{"compound": "monoclinic O2Zr", "space_group": "P2_1/c", "system": "Ar interstitial (Ar(i))", "method": "r2SCAN", "Ar–O nearest-neighbour bond length for charge -1 [Å]": 2.41}